Crystal; Space group; Case; Functional; Remark; Substitution energy E_sub [eV]
ordered CoGe0.25Si0.75; R3, no. 146; nickel substituting for cobalt (Ni_{Co}) (next to 6 Co, 1 Ge and 6 Si), site fraction 1/16; GGA-PBE; doubtful: it includes the strain energy of another functional's geometry; 0.1